DFT results

vanadium aluminium carbide (V₂AlC) (P6₃/mmc), Ge on the C site by PBEsol on r²SCAN geometries (remark: not checked against measurements) => solution energy of Ge relative to bulk Ge and diamond 4.84 eV
anatase TiO₂(001) hydroxylated to 4.7 terminal OH groups/nm², C atom (bonded to 3 H and C) of intact adsorbed butanal, surface coverage 0.78 nm⁻² by HSE06 ΔSCF on r²SCAN+rVV10 geometries (remark: not checked against measurements; the real surface's full reconstruction is left out; at best metastable, as a reacted form is lower; a bond of the surface opens) => core-level C 1s binding-energy shift (relative to C bonded to 3 H and C in gaseous butanal) -0.23 eV